We ran self-consistent phonons (a learned potential corrected by r2SCAN+rVV10, on DFT's structure as the potential relaxed it when warm) on β-BaCu<sub>2</sub>S<sub>2</sub> (temperature: 300) and found that its lowest static phonon frequency in the supercell at 300 K (SCPH, r2SCAN-corrected potential) is 29 1/cm, its lowest cell-doubling ω<sub>static</sub> (SCPH, 300 K, r2SCAN-corrected MLP) is 49 1/cm, its static frequency of the lowest Γ-point optical phonon at 300 K from SCPH with an r2SCAN-corrected potential is 73 1/cm, its static ω of the lowest optical phonon at Γ (if polar, T = 300 K, SCPH, r²SCAN-corrected ML potential) is 73 1/cm, its degree of anharmonicity at 300 K with zero-point vibrations included (SCPH, ML potential corrected to r2SCAN) is 0.40 and its SCPH lattice vibrational free energy at 300 K (r2SCAN-corrected machine-learned force field) is -35.9 meV atom⁻¹.